Computed values

Sc2Ti2O7 [C2/m]
functional: G0W0@r2SCAN
electron complexity factor (G0W0): 1.8
G0W0 electron effective mass along the lightest direction: 2.57 m_0
maximum eigenvalue of the G0W0 electron effective mass tensor: 8.32 m_0
assured electron complexity factor (G0W0): 1.8
assured m*_DOS,e (G₀W₀): 4.99 m_0

BiTaO4 [Pnna, #52]
functional: G0W0@r2SCAN
electron complexity factor (G0W0): 2.3
G0W0 electron effective mass along the lightest direction: 1.09 m_0
maximum eigenvalue of the G0W0 electron effective mass tensor: 4.00 m_0
assured electron complexity factor (G0W0): 2.3
assured m*_DOS,e (G₀W₀): 2.54 m_0

chalcopyrite-type BeSiP2
functional: G0W0@r2SCAN
electron complexity factor (G0W0): 3.9
G0W0 electron effective mass along the lightest direction: 0.33 m_0
maximum eigenvalue of the G0W0 electron effective mass tensor: 0.38 m_0
assured electron complexity factor (G0W0): 1.3
assured m*_DOS,e (G₀W₀): 0.42 m_0

PbTi2O6 [C2/m]
functional: G0W0@r2SCAN
electron complexity factor (G0W0): 1.2
G0W0 electron effective mass along the lightest direction: 0.42 m_0
maximum eigenvalue of the G0W0 electron effective mass tensor: 1.53 m_0
assured electron complexity factor (G0W0): 1.2
assured m*_DOS,e (G₀W₀): 0.78 m_0

Pb3TiO5 [P2_1, #4]
functional: G0W0@r2SCAN
electron complexity factor (G0W0): 1.8
G0W0 electron effective mass along the lightest direction: 1.06 m_0
maximum eigenvalue of the G0W0 electron effective mass tensor: 1.86 m_0
assured electron complexity factor (G0W0): 1.8
assured m*_DOS,e (G₀W₀): 1.89 m_0